C (Fd-3m), Mg on C's site next to a vacancy of C, charge +1, spin 3/2, about C2h symmetry, nucleus: C with 4 C at 1.49 to 1.55 Å, 1.49 Å from the atom with the most spin, mean of 2 alike by r²SCAN on HSE06 geometries (remark: a state with opposed spins is lower; the ground state is unsure; in a test radical the isotropic part was over 25% off the all-electron value) → ¹³C isotropic hyperfine parameter a_iso -5.94 MHz, b(¹³C) (where A∥ = a + 2b) 0.58 MHz
4H-SiC, Mo_i, 4H polytype, charge +1, spin 1/2, about C3v symmetry, nucleus: C with 4 Si at 1.88 Å, 5.08 Å from the atom with the most spin, mean of 3 alike by r²SCAN on HSE06 geometries (remark: in a test radical the isotropic part was over 25% off the all-electron value) → ¹³C isotropic hyperfine parameter a_iso 5.53 MHz, b(¹³C) (where A∥ = a + 2b) 0.69 MHz